DFT results

| Compound | Symmetry | Theory | Elastic constant C33 [GPa] | Elastic constant C44 [GPa] | Poisson's ratio (Hill average) | Longitudinal speed of sound in a polycrystal [km/s] | Transverse speed of sound in a polycrystal [km/s] | Elastic Debye temperature [K] |
|---|---|---|---|---|---|---|---|---|
| Ti3Ta2NbC6 | P-3m1 | DFT (PBEsol) | 544.3 | 234.4 | 0.210 | 8.123 | 4.919 | 740.3 |
| Li2PbF6 | P-31m | DFT (PBEsol) | 99.21 | 43.82 | 0.258 | 4.303 | 2.457 | 361.2 |